formula	symmetry	system	method	result
Ti2Rh	I4/mmm	Li_Rh, on 1 of 9 sublattice sites	r²SCAN	lattice constant a 3.049 Å; lattice constant c 9.852 Å; mean distance from the doped site to its 8 nearest neighbours 2.681 Å; change in volume per atom 0.374 %
MgHfAs2	R3m	-	r²SCAN	lattice constant a 3.840 Å; lattice constant c 19.63 Å
CrFe4Ir	F-43m	Rh_Ir, on 1 of 4 sublattice sites	r²SCAN	lattice constant a 6.774 Å; mean distance from the doped site to its 16 nearest neighbours 2.845 Å; change in volume per atom 0.165 %
Ga4Al2PSb5	P3m1	-	r²SCAN	lattice constant a 4.251 Å; lattice constant c 21.08 Å
copper zinc silicon selenide (Cu2ZnSiSe4)	I-42m	-	r²SCAN	lattice constant a 5.525 Å; lattice constant c 11.08 Å
GaAlAsSb	P3m1	Se_Sb (next to 4 Ga), on 1 of 9 sublattice sites	r²SCAN	lattice constant a 4.174 Å; lattice constant c 20.52 Å; mean distance from the doped site to its 4 nearest neighbours 2.575 Å; change in volume per atom -0.445 %
scheelite calcium tungstate	-	Au_W, on 1 of 8 sublattice sites	HSE06	lattice constant a 5.277 Å; lattice constant c 11.49 Å; mean distance from the doped site to its 4 nearest neighbours 1.894 Å; change in volume per atom 1.334 %
CoPtNi3Al5	P4mm	-	r²SCAN	lattice constant a 2.860 Å; lattice constant c 14.89 Å
Eu2GeSe4	P21	La_Eu (site 1 of 2), on 1 of 8 sublattice sites	PBEsol	lattice constant a 6.775 Å; lattice constant b 7.029 Å; lattice constant c 8.147 Å; mean distance from the doped site to its 7 nearest neighbours 3.040 Å; change in volume per atom 0.565 %
LaCu4In	F-43m	Sr_La, on 1 of 4 sublattice sites	r²SCAN	lattice constant a 7.356 Å; mean distance from the doped site to its 16 nearest neighbours 3.088 Å; change in volume per atom -0.319 %
Rb4MoS4	P-43m	-	r²SCAN	lattice constant a 6.679 Å
In2Ga2As3Sb	Cm	-	r²SCAN	lattice constant a 14.17 Å; lattice constant b 4.242 Å; lattice constant c 7.363 Å; density 5.454 g/cm³; mean distance to the nearest neighbour 2.555 Å; β of the conventional cell 99.97 °
NaP4N7	C2/c	-	HSE06	lattice constant a 12.34 Å; lattice constant b 8.535 Å; lattice constant c 5.142 Å
Ca2Sb2O7	Imma	Se substituting for O (2-fold site), 1 in 28	HSE06	lattice constant a 7.512 Å; lattice constant b 10.28 Å; lattice constant c 7.476 Å; mean distance from the doped site to its 2 nearest neighbours 2.437 Å; change in volume per atom 3.413 %
V6PtIn	Pm-3	-	r²SCAN	lattice constant a 4.857 Å
PtPd5Cu6	Cmmm	-	r²SCAN	lattice constant a 4.218 Å; lattice constant b 12.66 Å; lattice constant c 5.959 Å; density 11.57 g/cm³; mean distance to the nearest neighbour 2.579 Å; shortest distance between two atoms 2.577 Å
TiAu2	I4/mmm	As_Au, on 1 of 18 sublattice sites	r²SCAN	lattice constant a 3.429 Å; lattice constant c 8.647 Å; mean distance from the doped site to its 10 nearest neighbours 2.808 Å; change in volume per atom 0.443 %
Ba3Ga4Si2	C2/m	Al substituting for Si, 1 in 6	r²SCAN	lattice constant a 12.72 Å; lattice constant b 4.334 Å; lattice constant c 9.094 Å; mean distance from the doped site to its 3 nearest neighbours 2.528 Å; change in volume per atom 1.375 %
MgFeNi2C	P4/mmm	-	PBEsol	lattice constant a 3.783 Å; lattice constant c 3.703 Å; density 6.567 g/cm³; mean distance to the nearest neighbour 2.026 Å; mean distance from Mg to its 12 nearest neighbours 2.656 Å
Ca2IrZn6	P-3m1	-	r²SCAN	lattice constant a 5.534 Å; lattice constant c 6.013 Å; density 6.921 g/cm³; mean distance to the nearest neighbour 2.688 Å; mean distance from Ca to its 18 nearest neighbours 3.275 Å
NaBC	P63/mmc	-	HSE06	lattice constant a 2.799 Å; lattice constant c 8.355 Å; density 2.685 g/cm³; mean distance to the nearest neighbour 1.957 Å; shortest distance between two atoms 1.616 Å
Al2B3P4As	R3m	Sb substituting for P (next to 3 B), 1 in 16	r²SCAN	lattice constant a 3.523 Å; lattice constant c 44.15 Å; mean distance from the doped site to its 3 nearest neighbours 2.284 Å; change in volume per atom 2.114 %
In5GaAs4Sb2	Pmm2	Sn substituting for In (site 1 of 5), 1 in 10	r²SCAN	lattice constant a 4.409 Å; lattice constant b 4.402 Å; lattice constant c 18.54 Å; mean distance from the doped site to its 4 nearest neighbours 2.691 Å; change in volume per atom 1.181 %
gamma-Ba4Ta2O9	P63/m	Na_Ba (site 2 of 3), on 1 of 8 sublattice sites	r²SCAN	lattice constant a 6.076 Å; lattice constant c 15.73 Å; mean distance from the doped site to its 6 nearest neighbours 2.330 Å; change in volume per atom -5.500 %